Computed values

Calculations on the (10-10) BaBeGeO4 surface (P63) with r2SCAN yield a specific surface energy of 0.99 J/m2. With r2SCAN, we obtain for the (110) Cd3BeS4 surface (I-42m) a specific surface energy of 0.50 J/m2.